Simulation summary

Within r2SCAN+rVV10 with HSE06 band edges, a Mn substitutional on Al in Al2CaTe4 (P4/nbm, no. 125) (Wyckoff 2c, x = 0.75, y = 0.25, z = 0) is found to have a unpaired electrons (charge +1) of 3, a unpaired electrons (charge 0) of 4 and a unpaired electrons (charge -1) of 5.

Within r2SCAN with HSE06 band edges, the Si vacancy in ZnCu2SiTe2S2 (C2, no. 5) is found to have a unpaired electrons (charge +2) of 0.00, a unpaired electrons (charge +1) of 1, a unpaired electrons (charge 0) of 0.00, a unpaired electrons (charge -1) of 3, a unpaired electrons (charge -2) of 2 and a unpaired electrons (charge -3) of 1.